Crystal; Symmetry; Case; Theory; Remark; Result
orthorhombic PtCo2Si6; No. 71; -; DFT-r2SCAN; -; density of states within about 0.4 eV of the Fermi level 0.258 states/eV per atom
cubic ThSc3As4; No. 221; Sn atom occupying an As lattice site (Sn(As)) (next to 6 Sc), 12.5% Sn; DFT-PBEsol; -; density of states within about 0.4 eV of the Fermi level 0.313 states/eV per atom
W2MoSi6; C2/m; -; r²SCAN+rVV10; -; density of states within about 0.4 eV of the Fermi level 0.099 states/eV per atom
monoclinic Ge2Si4C; No. 8; -; DFT (LDA); -; density of states within about 0.4 eV of the Fermi level 0.072 states/eV per atom
orthorhombic Mg14SiBi; No. 38; neutral Mg monovacancy (V(Mg)) (site 6 of 7), 32-atom cell; DFT-PBE; -; density of states within about 0.4 eV of the Fermi level 0.446 states/eV per atom
Co2ZrSi2; I4/mmm; -; revPBE; -; density of states within about 0.4 eV of the Fermi level 0.555 states/eV per atom
gray tin (Sn); -; substitutional P atom (P(Sn)), 1 in 32; DFT-PBEsol; -; density of states within about 0.4 eV of the Fermi level 0.145 states/eV per atom
Pt2Ni2GeSi3; Pm; neutral Si vacancy (next to 4 Ni and 1 Pt), 32-atom cell; DFT-PBEsol; -; density of states within about 0.4 eV of the Fermi level 0.267 states/eV per atom
monoclinic NbW2S6; No. 8; -; PW91; doubtful; density of states within about 0.4 eV of the Fermi level 0.313 states/eV per atom
hexagonal TaMoCN; No. 187; -; DFT-r2SCAN; -; density of states within about 0.4 eV of the Fermi level 0.418 states/eV per atom
orthorhombic HfZrTi2VN5; No. 44; -; DFT-r2SCAN; -; "density of states within about 0.4 eV of the Fermi level 0.418 states/eV per atom; spin polarisation near the Fermi level 10.76 %; largest spin moment on one atom 1.404 μB"
rhombohedral Li2Pd3SN8; No. 166; -; DFT-r2SCAN; -; density of states within about 0.4 eV of the Fermi level 0.554 states/eV per atom
hexagonal CuS; -; neutral S monovacancy (V(S)) (4-fold site), 36-atom cell; DFT-PBEsol; -; density of states within about 0.4 eV of the Fermi level 0.463 states/eV per atom
VN; P63/mmc; -; DFT (LDA); -; density of states within about 0.4 eV of the Fermi level 0.414 states/eV per atom
1T-PtTe2; -; Bi atom occupying a Te lattice site (Bi(Te)), 1 in 18; r²SCAN+D3(BJ); -; density of states within about 0.4 eV of the Fermi level 0.318 states/eV per atom
trigonal GeSiCSn; No. 156; -; PBE+D3(BJ); -; density of states within about 0.4 eV of the Fermi level 0.067 states/eV per atom